Formula	Symmetry	Theory	Theoretical band gap [eV]
AgZn₃O₄	P4₂/mnm, #136	r2SCAN	0.5